DFT results

Li2GeTeO6 [R3], temperature: 300, grain: 20
functional: Boltzmann equation in PET-MAD, on a structure that the potential relaxed and DFT didn't
mean lattice thermal conductivity at 300 K by the Boltzmann equation in a learned potential: 13.44 W/(m K)
lattice thermal conductivity in its best direction at 300 K by the Boltzmann equation in a learned potential: 15.27 W/(m K)
lattice thermal conductivity in its worst direction at 300 K by the Boltzmann equation in a learned potential: 12.53 W/(m K)
ratio of the best direction's lattice thermal conductivity to the worst's at 300 K by the Boltzmann equation in a learned potential: 1.22
mean lattice thermal conductivity with one isotope of each element at 300 K by the Boltzmann equation in a learned potential: 13.75 W/(m K)
mean width of the phonons, as a share of their frequency, at 300 K by the Boltzmann equation in a learned potential: 1.22 %